Na2CrTiN4 (I-4), ion: Na, by: vacancy, directions: 3 by r2SCAN (on a learned potential's structures, which DFT didn't relax again where its forces were small, with any size correction from that potential's own relaxations) => activation barrier for sodium vacancy migration in three dimensions 0.29 eV
NaSbO3 (Fd-3m), ion: Na, by: vacancy, directions: 3 by r2SCAN (on a learned potential's structures, which DFT didn't relax again where its forces were small, with any size correction from that potential's own relaxations) => activation barrier for sodium vacancy migration in three dimensions 0.64 eV
NaAg3S2 (Fd-3m) by r2SCAN (on a learned potential's structures, which DFT didn't relax again where its forces were small, with any size correction from that potential's own relaxations) => activation barrier for sodium vacancy migration in three dimensions 0.69 eV